Simulation summary

ilmenite-type MgGeO3 [R-3], at 12 GPa by DFT-PBEsol -> (V − V0)/V0 -5.792 %
CuLaS2 [R-3m] by DFT-PBEsol -> min. optical phonon freq. at Γ (imag. as negative) 68.76 cm⁻¹